Simulation summary

Q: What does ωB97M-V//ωB97X-D3(BJ) give for the gas-phase proton-transfer reaction WCl4F2 + HF → WCl3F3 + HCl (remark: this method missed its lab check on transition metals' reaction enthalpies)?
A: The reaction enthalpy at 298 K is -36.2 kJ/mol, the Gibbs energy of reaction at 100 °C and 1 bar is -41.7 kJ/mol, the Gibbs energy of reaction at 200 °C and 1 bar is -43.2 kJ/mol, the Gibbs energy of reaction at 300 °C and 1 bar is -44.8 kJ/mol and the Gibbs energy of reaction at 400 °C and 1 bar is -46.3 kJ/mol.

Q: What does PBE0-D3(BJ)//ωB97X-D3(BJ) give for the gas-phase protolysis MoCl5 + HBr → MoBrCl4 + HCl (remark: the same calculation in ωB97M-V missed its lab check on transition metals' reaction enthalpies)?
A: The reaction enthalpy at 298 K is -8.7 kJ/mol.

Q: What does PW6B95-D3(BJ)//ωB97X-D3(BJ) give for the Ta(CH3O)4(HCHO) + HCl abstraction channel of the gas-phase Cl + Ta(CH3O)5 reaction (remark: the same calculation in ωB97M-V missed its lab check on transition metals' reaction enthalpies)?
A: The reaction enthalpy at 298 K is -44.3 kJ/mol.

Q: What does CCSD(T)//ωB97X-D3(BJ) give for the gas-phase proton-transfer reaction SiH(OCH3)3 + H2 → SiH2(OCH3)2 + CH3OH?
A: The reaction enthalpy at 298 K is 112.5 kJ/mol.

Task: estimate the r²SCAN-D4//ωB97X-D3(BJ) result for the gas-phase abstraction V(N(CH3)2)4 + OH → V(CH3NCH2)(N(CH3)2)3 + H2O (remark: the same calculation in ωB97M-V missed its lab check on transition metals' reaction enthalpies; a ground state's spin is unsure).
Answer: reaction enthalpy at 298 K -116.6 kJ/mol

Q: What does r²SCAN-D4//ωB97X-D3(BJ) give for the gas-phase ligand exchange TiH2Br2 + BH3 → TiH3Br + BH2Br (remark: not checked against measurements)?
A: The reaction enthalpy at 298 K is 124.6 kJ/mol.

Task: estimate the r²SCAN-D4//ωB97X-D3(BJ) result for the gas-phase protonolysis Zr(N(CH3)2)4 + N2H4 → Zr(N(CH3)2)3(NH2NH) + HN(CH3)2 (remark: the same calculation in ωB97M-V missed its lab check on transition metals' reaction enthalpies).
Answer: reaction enthalpy at 298 K -26.4 kJ/mol

Q: What does r²SCAN-D4//ωB97X-D3(BJ) give for the gas-phase abstraction channel Ni(tmeda)Cl2 + NH2 → Ni(CH3N(CH3)CH2CHN(CH3)CH3)Cl2 + NH3 (tmeda: tetramethylethylenediamine) (remark: the same calculation in ωB97M-V missed its lab check on transition metals' reaction enthalpies; spin-contaminated)?
A: The reaction enthalpy at 298 K is -102.4 kJ/mol.

Task: estimate the ωB97M-V//ωB97X-D3(BJ) result for the gas-phase proton-transfer reaction ZrHF3 + H2 → ZrH2F2 + HF (remark: this method missed its lab check on transition metals' reaction enthalpies).
Answer: reaction enthalpy at 298 K 219.4 kJ/mol, Gibbs energy of reaction at 100 °C and 1 bar 210.6 kJ/mol, Gibbs energy of reaction at 200 °C and 1 bar 208.3 kJ/mol, Gibbs energy of reaction at 300 °C and 1 bar 206.3 kJ/mol and Gibbs energy of reaction at 400 °C and 1 bar 204.2 kJ/mol

Q: What does PBE0-D3(BJ)//ωB97X-D3(BJ) give for the gas-phase reaction Si(OCH3)3(CH2CH2CH3) + SiCl(OSiH3)3 → SiCl(OCH3)2(CH2CH2CH3) + Si(OCH3)(OSiH3)3 (second reactant: a molecular model of a chloride; surface modeled: silica) (remark: not checked against measurements)?
A: The reaction enthalpy at 298 K is -16.9 kJ/mol.

Q: What does PBE0-D3(BJ)//ωB97X-D3(BJ) give for the Ga(C2H4)(C2H5)2 + HBr abstraction channel of the gas-phase Br + Ga(C2H5)3 reaction?
A: The reaction enthalpy at 298 K is 1.7 kJ/mol.

Q: What does PBE0-D3(BJ)//ωB97X-D3(BJ) give for the gas-phase protolysis W(OH)3Cl2 + H2O → W(OH)4Cl + HCl (remark: the same calculation in ωB97M-V missed its lab check on transition metals' reaction enthalpies; strong spin-orbit coupling is left out)?
A: The reaction enthalpy at 298 K is 17.2 kJ/mol.

Q: What does ωB97M-V//ωB97X-D3(BJ) give for the gas-phase abstraction Cu(P(CH3)3)(acac) + NH2 → Cu(P(CH2)(CH3)2)(acac) + NH3 (acac: acetylacetonate) (remark: this method missed its lab check on transition metals' reaction enthalpies)?
A: The reaction enthalpy at 298 K is -29.4 kJ/mol, the Gibbs energy of reaction at 100 °C and 1 bar is -27.3 kJ/mol, the Gibbs energy of reaction at 200 °C and 1 bar is -26.6 kJ/mol, the Gibbs energy of reaction at 300 °C and 1 bar is -25.8 kJ/mol and the Gibbs energy of reaction at 400 °C and 1 bar is -25.1 kJ/mol.

Task: estimate the CCSD(T)//ωB97X-D3(BJ) result for the gas-phase proton-transfer reaction Mo(NH2)Cl4 + NH3 → Mo(NH2)2Cl3 + HCl (remark: the same calculation in ωB97M-V missed its lab check on transition metals' reaction enthalpies).
Answer: reaction enthalpy at 298 K 9.9 kJ/mol

Task: estimate the PBE0-D3(BJ)//ωB97X-D3(BJ) result for the gas-phase ligand exchange Rh(acac)(cod) + SiH(CH3)3 → RhH(cod) + Si(CH3)3(OC(CH3)(CHC(CH3)(O))) (acac: acetylacetonate, cod: 1,5-cyclooctadiene) (remark: not checked against measurements).
Answer: reaction enthalpy at 298 K 127.2 kJ/mol

Task: estimate the ωB97M-V//ωB97X-D3(BJ) result for the gas-phase oxidative addition Rh(MeCp) + CH3CH2I → Rh(C2H5)(MeCp)I (remark: this method missed its lab check on transition metals' reaction enthalpies).
Answer: reaction enthalpy at 298 K -252.2 kJ/mol, Gibbs energy of reaction at 100 °C and 1 bar -176.3 kJ/mol, Gibbs energy of reaction at 200 °C and 1 bar -155.6 kJ/mol, Gibbs energy of reaction at 300 °C and 1 bar -134.9 kJ/mol and Gibbs energy of reaction at 400 °C and 1 bar -114.4 kJ/mol